We ran SCAN on tetragonal Ba2TiSnO6 (space group P4/mmm) (at 4 GPa) and found that its computed lowest direct bandgap is 3.412 eV.